Simulation summary

We ran LAK on r2SCAN geometries on an O atom (bonded to 1 In, 1 Ga and 1 Zn; 3.11 Å from the defect) at interstitial H (charge -1; as H on metal; nearest metals Zn at 1.7 Å, Ga at 1.7 Å, Zn at 2.7 Å, Ga at 3.2 Å and Ga at 3.2 Å) in non-crystalline InGaZnO4 (remark: such values missed their lab check; a learned potential made the glass; usually not the lowest form at this charge) and found that its ¹⁷O QCC (C_Q) is 4.48 MHz.